Calculated properties

YF₃ surface with (010) orientation, reaction Y(OCH3)* + F* + CH3OH(g) → Y(OCH3)2* + HF(g) at a top Y atom (originally bonded to 8 F), surface unit cell of 1.66 nm² | rev-vdW-DF2//r2SCAN+rVV10 (remark: not checked against measurements) | reaction energy of the ligand's uptake 0.49 eV
five-coordinate site of ScF₃(100), reaction Sc(OH)2* + F* + H2O(g) → Sc(OH)3* + HF(g) at a top Sc atom (originally bonded to 5 F), surface unit cell of 1.62 nm² | RPBE//r2SCAN+rVV10 (remark: not checked against measurements; includes a rearrangement of the surface) | reaction energy of the ligand's uptake 0.67 eV
six-coordinate site of α-AlF₃(011̄2), reaction Al(tfac)2* + F* + Htfac(g) → Al(tfac)3* + HF(g) (tfac = trifluoroacetylacetonate) at a top Al atom (originally bonded to 6 F), surface unit cell of 1.92 nm² | HSE06-D3(BJ)//r2SCAN+rVV10 (remark: not checked against measurements; a state may be metastable) | reaction energy of the ligand's uptake 1.59 eV
HfF4(-111), reaction HfH3* + F* + H2(g) → HfH4* + HF(g) at a top Hf atom (originally bonded to 6 F), 1.78 nm² cell | r2SCAN+rVV10 (remark: not checked against measurements) | reaction energy of the ligand's uptake 2.18 eV
β-ZrF₄ (1̄11) surface, reaction ZrI3* + F* + HI(g) → ZrI4* + HF(g) at a top Zr atom (originally bonded to 6 F), surface unit cell of 1.80 nm² | RPBE//r2SCAN+rVV10 (remark: not checked against measurements) | reaction energy of the ligand's uptake 0.89 eV
ZrO₂(1̄11) (monoclinic, fluorinated surface, 18.0 F/nm²), reaction Zr* + F* + H2(g) → ZrH* + HF(g) at a top Zr atom (originally bonded to 6 F; already out on the surface, 6.4 Å from its lattice site), 1.33 nm² cell of a rebuilt version of the surface | ωB97M-V//r2SCAN+rVV10 (remark: not checked against measurements; includes a rearrangement of the surface; the surface has many rebuilt forms, and lower ones may exist; the surface is metastable, as it has a lower form) | reaction energy of the ligand's uptake 2.04 eV
five-coordinate site of GaF₃(011̄2), reaction Ga* + PEt3(g) → Ga(PEt3)* at a top Ga atom (originally bonded to 5 F), surface unit cell of 2.01 nm² | r2SCAN+rVV10 (remark: not checked against measurements; a state may be metastable) | reaction energy of the ligand's uptake -2.60 eV
MnCl2(10-14), reaction Mn(CNCH3)* + CNCH3(g) → Mn(CNCH3)2* at a top Mn atom (originally bonded to 5 Cl), 1.58 nm² cell | HSE06-D3(BJ)//r2SCAN+rVV10 (remark: not checked against measurements; a state may be metastable) | reaction energy of the ligand's uptake -0.58 eV
non-crystalline HfOF₂, reaction Hf(NMe2)* + F* + Ga(NMe2)3(g) → Hf(NMe2)2* + GaF(NMe2)2(g) at a top Hf atom (originally bonded to 6 F), surface unit cell of 1.39 nm² | rev-vdW-DF2//r2SCAN+rVV10 (remark: not checked against measurements; one site of one small amorphous model) | reaction energy of the ligand's uptake 0.03 eV
a-SiO₂ with 1.4 free OH/nm², reaction Si(dmae)2* + Hdmae(g) → Si(dmae)3* + H* (on O) (dmae = 2-dimethylaminoethoxide) at a top Si atom (originally bonded to 4 O), surface unit cell of 1.45 nm² | ωB97M-V//r2SCAN+rVV10 (remark: not checked against measurements; a state is an ion pair, not a neutral adsorbed molecule; a state may be metastable; another Si also takes a fifth neighbour, which the equation doesn't show; crowded by its periodic images; one patch of a glass that a learned potential made; the site is in a strained three-membered ring; the surface is metastable, as it has a lower form) | reaction energy of the ligand's uptake -0.88 eV
fluorine-passivated β-Ga₂O₃(010) with 11.6 fluorine atoms per nm², reaction Ga(NH2)2* + F* + NH3(g) → Ga(NH2)3* + HF(g) at a top Ga atom (originally bonded to 3 F and 2 O), surface unit cell of 1.37 nm² | r2SCAN+rVV10 (remark: not checked against measurements; a state may be metastable; the surface is metastable, as it has a lower form) | reaction energy of the ligand's uptake 0.56 eV
LaCl3(10-10), reaction LaI2* + Cl* + HI(g) → LaI3* + HCl(g) at a top La atom (originally bonded to 8 Cl), 1.96 nm² cell | r2SCAN+rVV10 (remark: not checked against measurements; a state may be metastable) | reaction energy of the ligand's uptake 0.16 eV
unmodified anatase TiO₂(101), reaction Ti(tfac)2* + Htfac(g) → Ti(tfac)3* + H* (on O) (tfac = trifluoroacetylacetonate) at a top Ti atom (originally bonded to 5 O), surface unit cell of 1.55 nm² | rev-vdW-DF2//r2SCAN+rVV10 (remark: not checked against measurements; a state may be metastable; crowded by its periodic images) | reaction energy of the ligand's uptake -0.66 eV
CoO (100) surface, no adsorbates, reaction Co* + Hacnac(g) → Co(acnac)* + H* (on O) (acnac = 4-iminopent-2-en-2-olate) at a top Co atom (originally bonded to 5 O), surface unit cell of 1.42 nm² | RPBE//r2SCAN+rVV10 (remark: not checked against measurements; another spin state is close in energy) | reaction energy of the ligand's uptake 0.18 eV
LaF₃ surface with (0001) orientation, reaction La(tfac)* + F* + Htfac(g) → La(tfac)2* + HF(g) (tfac = trifluoroacetylacetonate) at a top La atom (originally bonded to 9 F), surface unit cell of 1.33 nm² | ωB97M-V//r2SCAN+rVV10 (remark: not checked against measurements; a state may be metastable) | reaction energy of the ligand's uptake -0.10 eV
adatom-bearing Ni(111), reaction Ni(CO)3* + CO(g) → Ni(CO)4* at the added Ni atom (originally bonded to 3 Ni), surface unit cell of 1.30 nm² | rev-vdW-DF2//r2SCAN+rVV10 (remark: not checked against measurements; a ligand lies nearer to the terrace than to the adatom; a state may be metastable) | reaction energy of the ligand's uptake -1.07 eV
SrF₂ surface with (111) orientation, reaction Sr(OCH3)* + F* + Si(CH3)3(OCH3)(g) → Sr(OCH3)2* + SiF(CH3)3(g) at a top Sr atom (originally bonded to 7 F), surface unit cell of 1.29 nm² | RPBE//r2SCAN+rVV10 (remark: not checked against measurements) | reaction energy of the ligand's uptake 0.47 eV